| Crystal | Case | Theory | Remark | Shortest H–Si distance between the molecule and the surface (H in the molecule, Si in the surface) [Å] | Ta height of the precursor above the pristine layer's top heavy atom [Å] | Bader charge of the adsorbate [e] |
|---|---|---|---|---|---|---|
| non-crystalline SiO₂ with 4.1 surface OH groups per square nanometer | pentakis(dimethylamido)tantalum adsorbed on a full inhibitor layer of acetic acid (bound by AcOH + OH* → C2H3O2* + H2O; 3.4 per nm²), less one molecule per cell,, 1.45 nm² cell | r2SCAN+rVV10 | one patch of a glass that a learned potential made; the slab has a lower form | 2.98 | 0.9 | 0.03 |